Task: estimate the harmonic transition-state theory on RPBE//rev-vdW-DF2 result for the reaction SiCH3* → CH3* + Si* on Si/Ti-terminated C54-TiSi2(131) (axes a < b < c).
Answer: log10 of the forward rate constant in s⁻¹ (200 °C) 5.8, log10 of the forward rate constant in s⁻¹ (300 °C) 7.1, log10 of the forward rate constant in s⁻¹ (400 °C) 7.9 and log10 of the backward rate constant in s⁻¹ (300 °C, per site at unit coverages) 9.9

Task: estimate the harmonic transition-state theory on RPBE//rev-vdW-DF2 result for the decomposition of adsorbed CH₃CH(CH₂)CH₃ to adsorbed CH₃C(CH₂)CH₃ and adsorbed H on aluminum-terminated θ-CuAl₂(001) with 8.2 preadsorbed nitrogen atoms per square nanometer (lateral cell area: 1.46 nm²) (remark: the surface itself rearranges; the layer rearranges into a higher form than its reference, and a lower one may exist; the layer has a lower arrangement that the search missed; the search may have missed a lower arrangement of the layer; may include a further rebuilding of the surface).
Answer: log10 of the forward rate constant in s⁻¹ (200 °C) 1.3, log10 of the forward rate constant in s⁻¹ (300 °C) 3.4 and log10 of the forward rate constant in s⁻¹ (400 °C) 4.8

Q: What does harmonic transition-state theory on rev-vdW-DF2 give for the reaction Al(C2H5)2(Cp)* → Al(C2H5)2* + (Cp)* on Al/Cu-terminated η2-CuAl(001) (axes b < c < a) (remark: this method missed its lab check on barriers; an adsorbate's ring lies on the surface, and has nearly left its metal)?
A: The log10 of the forward rate constant in s⁻¹ (200 °C) is 10.7, the log10 of the forward rate constant in s⁻¹ (300 °C) is 11.2 and the log10 of the forward rate constant in s⁻¹ (400 °C) is 11.6.

Task: estimate the harmonic transition-state theory on RPBE//rev-vdW-DF2 result for the reaction CHCCHO* → CHCCH* + O* on Rh(100).
Answer: log10 of the forward rate constant in s⁻¹ (200 °C) 1.3, log10 of the forward rate constant in s⁻¹ (300 °C) 3.4, log10 of the forward rate constant in s⁻¹ (400 °C) 4.9, log10 of the backward rate constant in s⁻¹ (300 °C, per site at unit coverages) 4.0 and log10 of the reaction probability per collision from the gas (300 °C) 0.0

Task: estimate the harmonic transition-state theory on RPBE//rev-vdW-DF2 result for the reaction Ir(C2H4)2(Cp)* → Ir(C2H4)2* + (Cp)* on Ir(111) precovered with 5.6 CO per nm² (lateral cell area: 1.61 nm²) (remark: DFT didn't follow the whole path; may be too fast, as any rise to the separated fragments isn't counted; the reactant is unbound in this method, so this means little).
Answer: log10 of the forward rate constant in s⁻¹ (200 °C) -2.8, log10 of the forward rate constant in s⁻¹ (300 °C) -0.4 and log10 of the forward rate constant in s⁻¹ (400 °C) 1.4

Q: What does harmonic transition-state theory on optB88-vdW//rev-vdW-DF2 give for the dissociation of adsorbed Si₃H₈ into adsorbed SiH₃SiH₂ and SiH₃ on the Ru/Si-terminated (110) surface of CsCl-structured RuSi bearing 14.4 Si atoms per nm² (lateral cell area: 0.97 nm²) (remark: the same calculation in rev-vdW-DF2 missed its lab check on clean surfaces' barriers)?
A: The log10 of the forward rate constant in s⁻¹ (200 °C) is -0.7, the log10 of the forward rate constant in s⁻¹ (300 °C) is 1.5, the log10 of the forward rate constant in s⁻¹ (400 °C) is 3.0 and the log10 of the reaction probability per collision from the gas (300 °C) is -9.9.

Q: What does harmonic transition-state theory on rev-vdW-DF2 give for the splitting of surface-bound SiH(CH₃)₃ into surface-bound Si(CH₃)₃ and H on the molybdenum (110) surface already carrying 2.3 cyclopentadienyl ligands per square nanometer (lateral cell area: 1.75 nm²) (remark: this method missed its lab check on clean surfaces' barriers; an adsorbed state may be short-lived; may be too fast, as any rise to the separated fragments isn't counted)?
A: The log10 of the forward rate constant in s⁻¹ (200 °C) is 11.0, the log10 of the forward rate constant in s⁻¹ (300 °C) is 11.2 and the log10 of the forward rate constant in s⁻¹ (400 °C) is 11.2.

Task: estimate the harmonic transition-state theory on optB88-vdW//rev-vdW-DF2 result for the reaction Ru(cymene)(tmm)* → Ru(cymene)* + tmm* on Ru(0001) precovered with 10.1 H per nm² (1.59 nm² cell, cymene: p-cymene, tmm: trimethylenemethane) (remark: the same calculation in rev-vdW-DF2 missed its lab check on clean surfaces' barriers; the search may have missed a lower arrangement of the layer; the path may rise further; only an estimate, as no saddle converged; may be too fast, as any rise to the separated fragments isn't counted).
Answer: log10 of the forward rate constant in s⁻¹ (200 °C) 10.4, log10 of the forward rate constant in s⁻¹ (300 °C) 10.9 and log10 of the forward rate constant in s⁻¹ (400 °C) 11.2

Task: estimate the harmonic transition-state theory on r²SCAN+rVV10//rev-vdW-DF2 result for the reaction AlCl3* → AlCl2* + Cl* on Al-terminated RuAl(100) precovered with 1.9 dmbd per nm² (1.61 nm² cell, dmbd: 2,3-dimethylbutadiene) (remark: the same calculation in rev-vdW-DF2 missed its lab check on clean surfaces' barriers; the saddle has no imaginary mode on a rigid slab; the layer rearranges into a higher form than its reference, and a lower one may exist; may be too fast, as any rise to the separated fragments isn't counted).
Answer: log10 of the forward rate constant in s⁻¹ (200 °C) 0.5, log10 of the forward rate constant in s⁻¹ (300 °C) 2.7, log10 of the forward rate constant in s⁻¹ (400 °C) 4.2 and log10 of the reaction probability per collision from the gas (300 °C, if the layer doesn't block it) 0.0

Task: estimate the harmonic transition-state theory on optB88-vdW//rev-vdW-DF2 result for the reaction Ni(EtCp)2* → Ni(EtCp)* + (EtCp)* on Ni/Si-terminated NiSi(111) precovered with 5.2 Cl per nm² (lateral cell area: 1.54 nm²) (remark: the same calculation in rev-vdW-DF2 missed its lab check on clean surfaces' barriers; the layer rearranges into a higher form than its reference, and a lower one may exist; the search may have missed a lower arrangement of the layer; a lower path may have been missed; DFT didn't follow the whole path; the saddle is mainly another motion than the bond's breaking; may be too fast, as any rise to the separated fragments isn't counted).
Answer: log10 of the forward rate constant in s⁻¹ (200 °C) 0.7, log10 of the forward rate constant in s⁻¹ (300 °C) 2.7 and log10 of the forward rate constant in s⁻¹ (400 °C) 4.1

Task: estimate the harmonic transition-state theory on RPBE//rev-vdW-DF2 result for the reaction Al(CH3CH(CH2)CH3)2(acac)* → Al(CH3CH(CH2)CH3)2* + acac* on Al-terminated NiAl(100) (acac: acetylacetonate) (remark: only an estimate, as no saddle converged).
Answer: log10 of the forward rate constant in s⁻¹ (200 °C) 5.2, log10 of the forward rate constant in s⁻¹ (300 °C) 6.8, log10 of the forward rate constant in s⁻¹ (400 °C) 7.9, log10 of the backward rate constant in s⁻¹ (300 °C, per site at unit coverages) 6.4 and log10 of the reaction probability per collision from the gas (300 °C) -5.4

Q: What does harmonic transition-state theory on RPBE//rev-vdW-DF2 give for the surface reaction MoO₂Br₂* → MoO₂Br* + Br* on silicon-terminated tetragonal MoSi₂(112) precovered with 6.5 CH₃/nm² (lateral cell area: 1.24 nm²) (remark: the surface itself rearranges; the layer rearranges into a higher form than its reference, and a lower one may exist; it may split as it lands; the layer has a lower arrangement that the search missed; the saddle has no imaginary mode on a rigid slab; may include a further rebuilding of the surface; may be too fast, as any rise to the separated fragments isn't counted; the reactant is unbound in this method, so this means little)?
A: The log10 of the forward rate constant in s⁻¹ (200 °C) is 8.3, the log10 of the forward rate constant in s⁻¹ (300 °C) is 9.1 and the log10 of the forward rate constant in s⁻¹ (400 °C) is 9.6.

Task: estimate the harmonic transition-state theory on RPBE//rev-vdW-DF2 result for Al(CH₃CH(CH₂)CH₃)3F(a) → Al(CH₃CH(CH₂)CH₃)3(a) + F(a) on Al-terminated D0_23-type ZrAl₃(110) (remark: only an estimate, as no saddle converged; a reactant or product has no intact minimum).
Answer: log10 of the forward rate constant in s⁻¹ (200 °C) 4.7, log10 of the forward rate constant in s⁻¹ (300 °C) 6.2 and log10 of the forward rate constant in s⁻¹ (400 °C) 7.2

Task: estimate the harmonic transition-state theory on r²SCAN+rVV10//rev-vdW-DF2 result for the elementary step HCO* → CO* + H* at the Hf/N-terminated (100) surface of HfN (remark: the same calculation in rev-vdW-DF2 missed its lab check on barriers; no saddle was found on the path).
Answer: log10 of the forward rate constant in s⁻¹ (200 °C) 5.6, log10 of the forward rate constant in s⁻¹ (300 °C) 7.2, log10 of the forward rate constant in s⁻¹ (400 °C) 8.3 and log10 of the backward rate constant in s⁻¹ (300 °C, per site at unit coverages) 7.7

Task: estimate the harmonic transition-state theory on optB88-vdW//rev-vdW-DF2 result for the SiH₂I–I bond-breaking step SiH₂I₂* → SiH₂I* + I* on Si-terminated CoSi₂(111) with 0.7 iPr-dad nm⁻² preadsorbed (1.49 nm² cell, iPr-dad: 1,4-diisopropyl-1,4-diazabutadiene) (remark: the same calculation in rev-vdW-DF2 missed its lab check on clean surfaces' barriers; DFT didn't follow the whole path).
Answer: log10 of the forward rate constant in s⁻¹ (200 °C) 6.3, log10 of the forward rate constant in s⁻¹ (300 °C) 7.3, log10 of the forward rate constant in s⁻¹ (400 °C) 8.1, log10 of the backward rate constant in s⁻¹ (300 °C, per site at unit coverages) -3.9 and log10 of the reaction probability per collision from the gas (300 °C, if the layer doesn't block it) -2.7

Task: estimate the harmonic transition-state theory on r²SCAN+rVV10//rev-vdW-DF2 result for the reaction PtO(Cp)* → Pt(Cp)* + O* on Pt(111) (remark: the same calculation in rev-vdW-DF2 missed its lab check on barriers; an adsorbate's ring lies on the surface, and has nearly left its metal).
Answer: log10 of the forward rate constant in s⁻¹ (200 °C) 9.2, log10 of the forward rate constant in s⁻¹ (300 °C) 9.9 and log10 of the forward rate constant in s⁻¹ (400 °C) 10.5

Q: What does harmonic transition-state theory on rev-vdW-DF2 give for the reaction SiF* → F* + Si* on Si-terminated NbSi2(10-12) precovered with 13.7 Si per nm² (lateral cell area: 1.53 nm²) (remark: this method missed its lab check on clean surfaces' barriers; the surface itself rearranges; the layer has a lower arrangement that the search missed)?
A: The log10 of the forward rate constant in s⁻¹ (200 °C) is 7.9, the log10 of the forward rate constant in s⁻¹ (300 °C) is 8.8, the log10 of the forward rate constant in s⁻¹ (400 °C) is 9.4 and the log10 of the backward rate constant in s⁻¹ (300 °C, per site at unit coverages) is 5.5.